Calculated properties

tetragonal Pb$_{2}$ZrTiO$_{6}$ (PZT 50/50) (P4/mmm) / DFT (PBEsol) / elastic stiffness coefficient c$_{44}$: 78.06 GPa / Poisson's ratio (Hill): 0.286 / longitudinal acoustic velocity (polycrystalline average): 6.024 km/s / speed of sound (shear waves, polycrystal): 3.300 km/s / θ$_{D}$ from elastic constants: 464.4 K
rhombohedral In$_{4}$GaP$_{3}$As$_{2}$ (R3m) / MACE-MPA-0 (machine-learned potential) / elastic stiffness coefficient c$_{44}$: 22.44 GPa / Poisson's ratio (Hill): 0.314 / Vickers hardness (empirical model): 3.868 GPa / longitudinal acoustic velocity (polycrystalline average): 4.444 km/s / speed of sound (shear waves, polycrystal): 2.313 km/s / θ$_{D}$ from elastic constants: 257.6 K
trigonal In$_{2}$SbP (P3m1) / r2SCAN+rVV10 / elastic stiffness coefficient c$_{44}$: 20.57 GPa / Poisson's ratio (Hill): 0.302 / longitudinal acoustic velocity (polycrystalline average): 4.071 km/s / speed of sound (shear waves, polycrystal): 2.167 km/s / θ$_{D}$ from elastic constants: 232.3 K
trigonal ScCu$_{2}$InO$_{4}$ (P-3m1) / MACE-MPA-0 (machine-learned potential) / elastic stiffness coefficient c$_{44}$: 15.24 GPa / Poisson's ratio (Hill): 0.366 / longitudinal acoustic velocity (polycrystalline average): 5.684 km/s / speed of sound (shear waves, polycrystal): 2.611 km/s / θ$_{D}$ from elastic constants: 365.8 K
PtCoOSe (R3m) / PET-OMAD-S (machine-learned potential) / elastic stiffness coefficient c$_{44}$: 6.13 GPa / Poisson's ratio (Hill): 0.417
In4GaAs5 (R3m) / DFT (PBEsol) / elastic stiffness coefficient c$_{44}$: 24.89 GPa / Poisson's ratio (Hill): 0.291 / Vickers hardness (empirical model): 4.214 GPa / longitudinal acoustic velocity (polycrystalline average): 4.136 km/s / speed of sound (shear waves, polycrystal): 2.247 km/s / θ$_{D}$ from elastic constants: 248.3 K
rhombohedral Cd$_{2}$AsCl (R3m) / PET-OMat-S (machine-learned potential) / elastic stiffness coefficient c$_{44}$: 4.71 GPa / Poisson's ratio (Hill): 0.353 / longitudinal acoustic velocity (polycrystalline average): 2.790 km/s / speed of sound (shear waves, polycrystal): 1.331 km/s / θ$_{D}$ from elastic constants: 141.5 K
ReMo2O9 (P-3m1) / MACE-MPA-0 (machine-learned potential) / elastic stiffness coefficient c$_{44}$: 167.4 GPa / ω$_{max}$(Γ) of the simulation cell: 897.2 cm⁻¹ / Poisson's ratio (Hill): 0.273 / longitudinal acoustic velocity (polycrystalline average): 8.022 km/s / speed of sound (shear waves, polycrystal): 4.481 km/s / θ$_{D}$ from elastic constants: 615.4 K
trigonal CdZnSSe (P3m1) / DFT (PBE) / elastic stiffness coefficient c$_{44}$: 17.86 GPa
tetragonal Sr$_{2}$ScVO$_{6}$ (I4/m) / DFT (PBE) / elastic stiffness coefficient c$_{44}$: 20.74 GPa / Poisson's ratio (Hill): 0.352 / longitudinal acoustic velocity (polycrystalline average): 6.686 km/s / speed of sound (shear waves, polycrystal): 3.191 km/s / θ$_{D}$ from elastic constants: 460.9 K
rhombohedral In$_{4}$Se$_{3}$S (R3m) / MACE-MPA-0+D3(BJ) (machine-learned potential) / elastic stiffness coefficient c$_{44}$: 10.92 GPa / ω$_{max}$(Γ) of the simulation cell: 265.8 cm⁻¹ / Poisson's ratio (Hill): 0.264
hexagonal TaMoN$_{2}$ (P-6) / PET-OMat-S (machine-learned potential) / elastic stiffness coefficient c$_{44}$: 142.1 GPa / Poisson's ratio (Hill): 0.318
tetragonal FeCoNi (I4mm) / MEAM (force field) / elastic stiffness coefficient c$_{44}$: 84.79 GPa
tetragonal MoGeSi (I4mm) / PET-OMAD-S (machine-learned potential) / elastic stiffness coefficient c$_{44}$: 142.4 GPa / Poisson's ratio (Hill): 0.196 / longitudinal acoustic velocity (polycrystalline average): 6.951 km/s / speed of sound (shear waves, polycrystal): 4.275 km/s / θ$_{D}$ from elastic constants: 582.4 K
ferroelectric LN (R3c) / AM05 / elastic stiffness coefficient c$_{44}$: 54.40 GPa / Poisson's ratio (Hill): 0.250 / longitudinal acoustic velocity (polycrystalline average): 6.415 km/s / speed of sound (shear waves, polycrystal): 3.704 km/s / θ$_{D}$ from elastic constants: 555.6 K; vs experiment: C44 = 60 GPa (single crystal, constant field), Poisson's ratio = 0.25, longitudinal speed of sound = 6.57 km/s (acoustic velocity for backward Brillouin scattering), transverse speed of sound = 3.57 km/s, Debye temperature = 569.2 K (293 K, from elastic constants, Hill average from single-crystal elastic constants, resonance)
hexagonal KMg$_{4}$AsO$_{3}$ (P-6m2) / SevenNet-0 (machine-learned potential) / elastic stiffness coefficient c$_{44}$: 12.37 GPa / ω$_{max}$(Γ) of the simulation cell: 531.6 cm⁻¹